Computed values

At the HSE06 hybrid DFT level, Li at the Al position (Li_Al) in corundum (Al2O3) (charge -1, spin 1/2, about C1 symmetry) shows a spin population summed over all Al atoms of -0.02 electrons, a spin population summed over all Li atoms of 0.00 electrons and a spin population summed over all O atoms of 1.02 electrons.